DFT results

crystal & system & theory & result \\
\hline
isolated neutral B–I diatomic system & lowest of the calculated electronic states & scalar-relativistic r²SCAN & energy of the next electron configuration found above the lowest (1 Å apart) 0.22 eV; energy of the next electron configuration found above the lowest (1.1 Å apart) 0.29 eV; energy of the next electron configuration found above the lowest (1.2 Å apart) 0.60 eV; energy of the next electron configuration found above the lowest (1.3 Å apart) 0.76 eV; energy of the next electron configuration found above the lowest (1.4 Å apart) 0.84 eV; energy of the next electron configuration found above the lowest (1.5 Å apart) 0.89 eV \\
isolated neutral Be–Pb diatomic system & lowest of the calculated electronic states & scalar-relativistic r²SCAN & energy of the next electron configuration found above the lowest (0.6 Å apart) 0.17 eV; energy of the next electron configuration found above the lowest (0.7 Å apart) 0.60 eV; energy of the next electron configuration found above the lowest (0.8 Å apart) 0.45 eV; energy of the next electron configuration found above the lowest (0.9 Å apart) 0.09 eV; energy of the next electron configuration found above the lowest (1 Å apart) 0.19 eV; energy of the next electron configuration found above the lowest (1.1 Å apart) 0.33 eV \\
an isolated pair of neutral Li and Mn atoms & lowest electronic state found & scalar-relativistic r²SCAN & energy of the next electron configuration found above the lowest (0.07 Å apart) 0.18 eV; energy of the next electron configuration found above the lowest (0.1 Å apart) 0.19 eV; energy of the next electron configuration found above the lowest (0.125 Å apart) 0.20 eV; energy of the next electron configuration found above the lowest (0.15 Å apart) 0.29 eV; energy of the next electron configuration found above the lowest (0.2 Å apart) 0.84 eV; energy of the next electron configuration found above the lowest (1.1 Å apart) 0.62 eV \\
isolated neutral Br–Bi diatomic system & lowest of the calculated electronic states & scalar-relativistic r²SCAN & energy of the next electron configuration found above the lowest (0.35 Å apart) 0.62 eV; energy of the next electron configuration found above the lowest (0.4 Å apart) 0.16 eV; energy of the next electron configuration found above the lowest (0.45 Å apart) 0.56 eV; energy of the next electron configuration found above the lowest (0.5 Å apart) 0.49 eV; energy of the next electron configuration found above the lowest (0.6 Å apart) 0.45 eV; energy of the next electron configuration found above the lowest (0.7 Å apart) 0.98 eV \\
an isolated pair of neutral Ba and Au atoms & lowest electronic state found & scalar-relativistic r²SCAN & energy of the next electron configuration found above the lowest (1.6 Å apart) 0.40 eV; energy of the next electron configuration found above the lowest (1.8 Å apart) 0.10 eV; energy of the next electron configuration found above the lowest (2 Å apart) 0.20 eV; energy of the next electron configuration found above the lowest (2.2 Å apart) 0.48 eV; energy of the next electron configuration found above the lowest (2.4 Å apart) 0.70 eV \\
isolated neutral Ba–Pb diatomic system & lowest of the calculated electronic states & scalar-relativistic r²SCAN & energy of the next electron configuration found above the lowest (0.7 Å apart) 0.05 eV; energy of the next electron configuration found above the lowest (0.8 Å apart) 0.06 eV; energy of the next electron configuration found above the lowest (0.9 Å apart) 0.18 eV; energy of the next electron configuration found above the lowest (1 Å apart) 0.37 eV; energy of the next electron configuration found above the lowest (2.2 Å apart) 0.75 eV; energy of the next electron configuration found above the lowest (2.4 Å apart) 0.17 eV \\
an isolated pair of neutral F and Na atoms & lowest electronic state found & scalar-relativistic r²SCAN & energy of the next electron configuration found above the lowest (0.1 Å apart) 0.71 eV; energy of the next electron configuration found above the lowest (0.125 Å apart) 0.63 eV; energy of the next electron configuration found above the lowest (0.25 Å apart) 0.92 eV; energy of the next electron configuration found above the lowest (0.3 Å apart) 0.68 eV; energy of the next electron configuration found above the lowest (0.35 Å apart) 0.22 eV; energy of the next electron configuration found above the lowest (0.4 Å apart) 0.31 eV \\
an isolated pair of neutral Li and Ag atoms & lowest electronic state found & scalar-relativistic r²SCAN & energy of the next electron configuration found above the lowest (0.8 Å apart) 0.44 eV; energy of the next electron configuration found above the lowest (0.9 Å apart) 0.69 eV \\
isolated neutral F–Y diatomic system & lowest of the calculated electronic states & scalar-relativistic r²SCAN & energy of the next electron configuration found above the lowest (1.2 Å apart) 0.35 eV; energy of the next electron configuration found above the lowest (1.3 Å apart) 0.51 eV; energy of the next electron configuration found above the lowest (1.4 Å apart) 0.57 eV; energy of the next electron configuration found above the lowest (1.5 Å apart) 0.55 eV; energy of the next electron configuration found above the lowest (1.6 Å apart) 0.49 eV \\
an isolated pair of neutral W and Bi atoms & lowest electronic state found & scalar-relativistic r²SCAN & energy of the next electron configuration found above the lowest (0.45 Å apart) 0.80 eV; energy of the next electron configuration found above the lowest (1.3 Å apart) 0.07 eV; energy of the next electron configuration found above the lowest (1.4 Å apart) 0.93 eV; energy of the next electron configuration found above the lowest (1.5 Å apart) 0.30 eV; energy of the next electron configuration found above the lowest (1.6 Å apart) 0.75 eV; energy of the next electron configuration found above the lowest (2 Å apart) 1 eV \\
isolated neutral As–Os diatomic system & lowest of the calculated electronic states & scalar-relativistic r²SCAN & energy of the next electron configuration found above the lowest (0.35 Å apart) 0.16 eV; energy of the next electron configuration found above the lowest (0.4 Å apart) 0.72 eV; energy of the next electron configuration found above the lowest (0.45 Å apart) 0.89 eV; energy of the next electron configuration found above the lowest (0.5 Å apart) 0.66 eV; energy of the next electron configuration found above the lowest (1.1 Å apart) 0.67 eV; energy of the next electron configuration found above the lowest (1.3 Å apart) 0.79 eV \\
isolated neutral Rh–Tl diatomic system & lowest of the calculated electronic states & scalar-relativistic r²SCAN & energy of the next electron configuration found above the lowest (1.3 Å apart) 0.14 eV; energy of the next electron configuration found above the lowest (1.4 Å apart) 0.71 eV; energy of the next electron configuration found above the lowest (1.5 Å apart) 0.91 eV; energy of the next electron configuration found above the lowest (1.6 Å apart) 0.75 eV; energy of the next electron configuration found above the lowest (1.8 Å apart) 0.55 eV; energy of the next electron configuration found above the lowest (2 Å apart) 0.16 eV \\
isolated neutral Ar–Rb diatomic system & lowest of the calculated electronic states & scalar-relativistic r²SCAN & energy of the next electron configuration found above the lowest (1.3 Å apart) 0.53 eV \\
isolated neutral Xe–Pb diatomic system & lowest of the calculated electronic states & scalar-relativistic r²SCAN & energy of the next electron configuration found above the lowest (1.1 Å apart) 0.97 eV; energy of the next electron configuration found above the lowest (3.25 Å apart) 0.64 eV \\
isolated neutral Ti–W diatomic system & lowest of the calculated electronic states & scalar-relativistic r²SCAN & energy of the next electron configuration found above the lowest (0.3 Å apart) 0.82 eV; energy of the next electron configuration found above the lowest (0.35 Å apart) 0.42 eV; energy of the next electron configuration found above the lowest (1.4 Å apart) 0.36 eV; energy of the next electron configuration found above the lowest (1.5 Å apart) 0.07 eV; energy of the next electron configuration found above the lowest (1.6 Å apart) 0.75 eV; energy of the next electron configuration found above the lowest (1.8 Å apart) 0.34 eV \\
isolated neutral K–Tc diatomic system & lowest of the calculated electronic states & scalar-relativistic r²SCAN & energy of the next electron configuration found above the lowest (0.35 Å apart) 0.01 eV; energy of the next electron configuration found above the lowest (0.4 Å apart) 0.57 eV; energy of the next electron configuration found above the lowest (0.45 Å apart) 0.49 eV; energy of the next electron configuration found above the lowest (1 Å apart) 0.20 eV; energy of the next electron configuration found above the lowest (1.1 Å apart) 0.63 eV; energy of the next electron configuration found above the lowest (1.2 Å apart) 0.56 eV \\